Task: estimate the DFT-r2SCAN result for IrMgSr2O6 (I4/m, #87).
Answer: density 6.60 g/cm^3 and cohesive energy 5.27 eV/atom

Task: estimate the DFT-r2SCAN result for ThMn2Fe2Si4 (P4mm).
Answer: density 7.59 g/cm^3, cohesive energy 4.91 eV/atom and DOS at the Fermi level 0.323 per eV per atom

Q: What does DFT-r2SCAN give for lead monoselenide (I4/m, #87)?
A: The density is 6.90 g/cm^3, the ΔE vs. competing phases is 110 meV per atom and the cohesive energy is 3.24 eV/atom.
In experiments on PbSe (Fm-3m), the cohesive energy is 523 kJ/mol (heats of formation). In experiments on PbSe (clausthalite, Fm-3m), the density is 8.1 g/cm³ (288 K).

Task: estimate the DFT-PBE result for WNa4O5 (P-1, #2).
Answer: density 4.77 g/cm^3, ΔE vs. competing phases -96 meV per atom and cohesive energy 4.81 eV/atom

Q: What does DFT-PBE give for Ag2Mg4La3 (P-62m, #189)?
A: The density is 4.92 g/cm^3, the ΔE vs. competing phases is 33 meV per atom, the cohesive energy is 2.84 eV/atom and the DOS at the Fermi level is 1.06 per eV per atom.

Q: What does DFT-r2SCAN give for cubic Th3P4-type trititanium tetranitride?
A: The density is 5.18 g/cm^3 and the cohesive energy is 6.22 eV/atom.

Task: estimate the r2SCAN+D4 result for PtBrCl (Cm, #8).
Answer: density 6.76 g/cm^3

Task: estimate the DFT-r2SCAN result for Tc3Pa3Th4 (P63mc, #186).
Answer: density 12.47 g/cm^3, ΔE vs. competing phases -4 meV per atom, cohesive energy 6.37 eV/atom and DOS at the Fermi level 1.16 per eV per atom

Task: estimate the r2SCAN+rVV10 result for RbCuThTe3 (Cmcm).
Answer: density 6.21 g/cm^3, ΔE vs. competing phases -27 meV per atom and cohesive energy 4.30 eV/atom

Q: What does rev-vdW-DF2 give for tungsten(VI) nitride chloride (P42nm, #102)?
A: The density is 4.47 g/cm^3 and the ΔE vs. competing phases is 102 meV per atom.

Q: What does r2SCAN+rVV10 give for Sb2SeS2 (C2)?
A: The density is 4.84 g/cm^3 and the cohesive energy is 3.17 eV/atom.

Task: estimate the DFT-r2SCAN result for Zn6Co4LaCa (Cmmm, #65).
Answer: density 7.00 g/cm^3, ΔE vs. competing phases 146 meV per atom, cohesive energy 2.90 eV/atom and DOS at the Fermi level 0.43 per eV per atom

Task: estimate the DFT-r2SCAN result for CsNaCuSb (Pbcm).
Answer: density 4.38 g/cm^3, ΔE vs. competing phases 89 meV per atom and cohesive energy 2.40 eV/atom

Q: What does r2SCAN+rVV10 give for HgCs2GePo4 (I-42m, #121)?
A: The density is 7.13 g/cm^3, the ΔE vs. competing phases is 25 meV per atom and the cohesive energy is 2.52 eV/atom.

Q: What does DFT-r2SCAN give for PbZnCa (P63mc, #186)?
A: The density is 6.98 g/cm^3, the ΔE vs. competing phases is -14 meV per atom, the cohesive energy is 2.62 eV/atom and the DOS at the Fermi level is 0.10 per eV per atom.

Task: estimate the DFT-PBE result for ScGd3S6 (Pmn21, #31).
Answer: density 5.50 g/cm^3, ΔE vs. competing phases 36 meV per atom and cohesive energy 5.38 eV/atom

Task: estimate the r2SCAN+U result for LiMn2O6As (P-1, #2).
Answer: density 4.40 g/cm^3 and ΔE vs. competing phases 15 meV per atom

Task: estimate the DFT-PBE result for Al2PtLiO4 (P-3m1, #164).
Answer: density 7.01 g/cm^3, ΔE vs. competing phases 29 meV per atom, cohesive energy 5.63 eV/atom and DOS at the Fermi level 0.07 per eV per atom

Task: estimate the DFT-r2SCAN result for WBa3B2O9 (P1, #1).
Answer: density 5.62 g/cm^3, ΔE vs. competing phases 45 meV per atom and cohesive energy 6.36 eV/atom

Task: estimate the DFT-r2SCAN result for CaCdSe2O6 (P21/c, #14).
Answer: density 4.82 g/cm^3, ΔE vs. competing phases 14 meV per atom and cohesive energy 4.09 eV/atom

Q: What does DFT-r2SCAN give for NpCsO4 (Pbam, #55) (NM calculation)?
A: The density is 6.38 g/cm^3 and the cohesive energy is 5.36 eV/atom.

Q: What does DFT-r2SCAN give for Fe2GeO5 (P-1, #2)?
A: The density is 4.98 g/cm^3, the ΔE vs. competing phases is 54 meV per atom and the cohesive energy is 5.11 eV/atom.

Task: estimate the DFT-r2SCAN result for Mn5O6 (C2/m, #12).
Answer: density 5.00 g/cm^3, ΔE vs. competing phases 49 meV per atom and cohesive energy 4.99 eV/atom

Task: estimate the DFT-r2SCAN result for Mo2CoN3 (P-31m, #162).
Answer: density 8.37 g/cm^3, ΔE vs. competing phases 50 meV per atom, cohesive energy 5.46 eV/atom and DOS at the Fermi level 0.24 per eV per atom